trigonal CaI2(0001) deposited on orthorhombic InS(010) was studied in r²SCAN+rVV10, where its work of separation equals 0.191 J/m², its shortest distance across equals 3.76 Å and its interface dipole equals -0.285 eV. anti-K2NiF4-type Ca4Bi2O(001) covered by delafossite PtCoO2(0001) was studied in r²SCAN+rVV10 with HSE06 band edges (remark: this method failed a lab check: a barrier's change between two metals on one substrate), where its electron barrier equals 0.217 eV and its hole barrier equals 0.706 eV. P42/nmc ZrO2(001) on R-3c TeO3(01-12) was studied in r²SCAN+rVV10, where its work of separation equals 2.62 J/m², its shortest distance across equals 1.89 Å and its interface dipole equals -1.18 eV. Within HSE06 with spin–orbit coupling, the junction between Ga0.0625In0.9375As and Al0.25In0.75P, coherently strained to (001)-oriented In0.625Al0.375As is found to have an electron barrier from the first layer into the second of 0.791 eV, a hole barrier from the first layer into the second of 0.535 eV, a calculated first layer's gap of 0.341 eV and a calculated second layer's gap of 1.67 eV.